When yttrium borate in Cmcm is calculated with HSE06, the calculated minimum vertical gap between the valence and conduction bands is 7.12 eV and the calculated electronic band gap E_g with SOC included is 7.08 eV.

We ran r2SCAN on antiperovskite Sr3SbN in Pm-3m and found that its modulus of elasticity in shear is 42 GPa and its E-modulus is 98 GPa.